DFT results

According to LAK on r2SCAN geometries, a Zn atom (bonded to 3 O; to 4 O without the defect; 2.45 Å from the defect) at an O vacancy holding two H (charge +2; as one H on metal and a hydroxyl; the missing O was bonded to 1 Ga and 2 Zn; nearest metals Ga at 1.8 Å, Zn at 2.5 Å, Zn at 2.8 Å, In at 3.1 Å and Ga at 3.7 Å) in InGaZnO4 (amorphous, low density, 4.75 g/cm³) (remark: such values missed their lab check; a learned potential made the glass) has a quadrupole coupling C_Q of ⁶⁷Zn of 52.2 MHz.